{"compound": "AgLiH2O2", "space_group": "Pm, #6", "system": "at 16 GPa", "method": "DFT-r2SCAN", "theoretical Eg [eV]": 0.53}
{"compound": "cubic perovskite CsSnF3", "method": "DFT-PBEsol", "theoretical Eg [eV]": 1.37}
{"compound": "Fe2Co2PdPtMnNi", "space_group": "R3m, #160", "system": "at 3 GPa", "method": "DFT-PBE", "theoretical Eg [eV]": 0.00}
{"compound": "zinc-blende InP", "space_group": "F-43m", "system": "+1.2% shear strain between [110] and [001]", "method": "GW (G₀W₀@PBE)", "theoretical Eg [eV]": 0.99, "expt.": "unstrained InP (zinc blende, F-43m): band gap 1.34 eV (300 K)"}
{"compound": "WMoO6", "space_group": "P4212", "method": "DFT-r2SCAN", "theoretical Eg [eV]": 0.75}
{"compound": "Zn2SSe", "space_group": "R3m, #160", "system": "at 3 GPa", "method": "DFT-r2SCAN", "theoretical Eg [eV]": 2.06}
{"compound": "W2ZrS6", "space_group": "P3m1, #156", "system": "biaxially strained by -0.5% in the (0001) plane", "method": "GFN1-xTB (tight binding)", "theoretical Eg [eV]": 0.00}
{"compound": "GaHg", "space_group": "P213, #198", "system": "ε = +2% along [001], all other strain components zero", "method": "DFT (LDA)", "theoretical Eg [eV]": 0.00}